Calculated properties

Within HSE12s, a sheet of Be2H3BO5 (P1) (3 layers) (remark: doubtful) is found to have a work function of 2.33 eV. Within MS-B86bl, a (100)-oriented surface of Co2Ge2Lu (I4/mmm, No. 139) (7.7 Å film) is found to have a work function of 4.16 eV. The (010) surface of TaMoN (Cm) (7.3 Å film) was studied in r2SCAN, where its work function equals 3.84 eV. A (100) thin film of CaCd2Cu9 (about 8 Å thick, with Ag for the outermost Cd) was studied in SG4, where its work function equals 4.35 eV. Within HISS, the (100) surface of Pt5Al (C2/m) (17.2 Å film) is found to have a work function of 5.43 eV. Experimentally, Ni2Si (Pnma) has a work function of 4.94 eV. Within PBEsol, a (111)-oriented surface of dinickel silicide (Fm-3m, No. 225) (6.1 Å film) is found to have a work function of 4.53 eV. Within PBEsol, a (010)-oriented surface of Ga2Hf (Cmmm, No. 65) (12.7 Å film) is found to have a work function of 4.01 eV. A nanosheet of CuNb2Se6 was studied in r²SCAN+rVV10, where its work function equals 5.27 eV.